Calculated properties

- orthorhombic Ag2CaSiSe4(100) (space group I222), 7.0 Å film: r2SCAN+D3(BJ) (remark: doubtful: the cells may differ in a second way, such as a distortion that only some of them made, so their differences needn't come from the stated change) E_surf 0.34 J m-2
- tetragonal Cu2La2CaO6(101) (space group I4/mmm), 11.1 Å film: GGA-PBEsol E_surf 0.97 J m-2
- tetragonal CuYAs2(100) (space group I4/mmm), 9.6 Å film: r2SCAN meta-GGA E_surf 1.24 J m-2
- B2 ZnSc(110), 9.3 Å film: MACE-MPA-0 (machine-learned potential) E_surf 1.30 J m-2
- tetragonal InPdCa2(110) (space group P4/mmm), 9.9 Å film: r2SCAN meta-GGA E_surf 0.69 J m-2
- orthorhombic Sn2Pt2NbSc(100) (space group Pmn21), 6.6 Å film: HSE06 hybrid DFT (remark: doubtful: it includes the strain energy of another functional's geometry) E_surf 1.88 J m-2
- tetragonal Ir2Mg2Si(100) (space group P4/mbm), 6.1 Å film: MACE-MPA-0 (machine-learned potential) E_surf 1.68 J m-2
- orthorhombic ZrLu2O5(001) (space group Cmcm), 16.1 Å film: GGA-PBEsol E_surf 1.43 J m-2
- tetragonal ZnZr4Sb(101) (space group P4/mcc), 8.6 Å film: r2SCAN meta-GGA E_surf 1.50 J m-2
- orthorhombic Fe2SrNAs(100) (space group Cmcm), 7.7 Å film: r2SCAN meta-GGA (remark: doubtful: the reference from which the result counts may be unsound) E_surf 0.80 J m-2
- triclinic Ga3InPAs3(010) (space group P1), 6.0 Å film: r2SCAN+D3(BJ)-ATM E_surf 0.83 J m-2
- tetragonal GaAg2SrGe(100) (space group I4mm), 4.5 Å film: r2SCAN meta-GGA (remark: doubtful: it includes the strain energy of another functional's geometry) E_surf 0.90 J m-2